DFT results

Cd3Hg2ZnTe6 in P3m1 was studied in DFT (PBEsol), where its formation energy per atom equals -0.30 eV per atom.
Within DFT (r2SCAN), trigonal ZnAs₂ in P3̄m1 is found to have a formation energy per atom of 0.11 eV per atom. Experimentally, ZnAs2 (P21/c) has a formation enthalpy of -10 kcal/mol (298 K).